Task: estimate the DFT (r2SCAN) result for a (001)-oriented trirutile ZnTa2O6 surface (top layer a half layer of ZnO2, then Ta).
Answer: surface energy 1.30 J/m2

Q: What does DFT (r2SCAN) give for a (11-20)-oriented Sr6CaZr(BO3)6 surface in R-3 (top layer O, then a half layer of Sr and Sr)?
A: The surface energy is 0.92 J/m2.

Task: estimate the DFT (r2SCAN) result for a (11-20)-oriented BiAlO3 surface in R3m (top layer O, then BiAlO).
Answer: surface energy 1.30 J/m2

Task: estimate the DFT (r2SCAN) result for a (014)-oriented Ti4GeSi3 surface in P2_1/m (top layer GeSi3, then 4 Ti).
Answer: surface energy 1.47 J/m2

Task: estimate the DFT (r2SCAN) result for a (103)-oriented LiUN2 surface in I4_1/amd (top layer U, then N).
Answer: surface energy 1.22 J/m2

Task: estimate the DFT (r2SCAN) result for the (112) surface plane of paramelaconite (Cu4O3) (top layer a half layer of Cu2O2, then Cu2O).
Answer: surface energy 1.08 J/m2

Q: What does DFT (r2SCAN) give for the (001) surface of chalcopyrite MgSiAs2 in I-42d (ending in half a plane of As over MgSi)?
A: The surface energy is 1.00 J/m2.

Q: What does r2SCAN+U give for a (001)-oriented Sr3Fe2O5 surface in Immm (top layer O, then Sr)?
A: The surface energy is 0.74 J/m2.

Q: What does DFT (r2SCAN) give for a (101)-oriented HfIn surface in P4/mmm (top layer HfIn, then HfIn)?
A: The surface energy is 1.33 J/m2.

Task: estimate the DFT (r2SCAN) result for the (100) surface of ZrNi4Sn in F-43m (ending in half a plane of Zr over 2 Ni).
Answer: surface energy 1.77 J/m2

Q: What does r2SCAN+rVV10 give for a (112)-oriented Fe(SO4)2 surface in C2/m (top layer O, then O)?
A: The surface energy is 0.34 J/m2.

Q: What does r2SCAN+U give for a (010)-oriented Sr2CoRhO5 surface in Cmc2_1 (top layer a half layer of O, then Co)?
A: The surface energy is 0.72 J/m2.

Q: What does DFT (r2SCAN) give for a (10-10)-oriented Pt2Al3 surface in P-3m1 (top layer a half layer of Al, then PtAl)?
A: The surface energy is 1.62 J/m2.

Task: estimate the DFT (r2SCAN) result for the (100) surface of Rb3NaTiO4 in P21/c (ending in Rb over O).
Answer: surface energy 0.34 J/m2

Task: estimate the DFT (r2SCAN) result for a (010)-oriented Ni3Pd7 surface in C2/m (top layer Ni3Pd7, then Ni3Pd7).
Answer: surface energy 1.76 J/m2

Q: What does DFT (r2SCAN) give for the (210) surface of Y3GaC in Pm-3m (ending in half a plane of YGa over Y2C)?
A: The surface energy is 1.51 J/m2.